{"formula": "amorphous Sb22Ge8S70", "xc": "r2SCAN+rVV10", "remark": "a learned potential made the glass; its conductivities tend to be high", "κ_min (Cahill-Pohl, 300 K) [W m⁻¹ K⁻¹]": 0.31, "Cahill-Pohl minimum thermal conductivity at high temperature [W m⁻¹ K⁻¹]": 0.32, "P-wave velocity V_P [km s⁻¹]": 2.49, "transverse sound velocity [km s⁻¹]": 1.34}
{"formula": "germanium-tellurium-sulfur glass (34 at.% Ge, 30 at.% Te and 36 at.% S)", "xc": "r2SCAN+rVV10", "remark": "a learned potential made the glass; its conductivities tend to be high", "κ_min (Cahill-Pohl, 300 K) [W m⁻¹ K⁻¹]": 0.30, "Cahill-Pohl minimum thermal conductivity at high temperature [W m⁻¹ K⁻¹]": 0.31, "P-wave velocity V_P [km s⁻¹]": 2.51, "transverse sound velocity [km s⁻¹]": 1.41}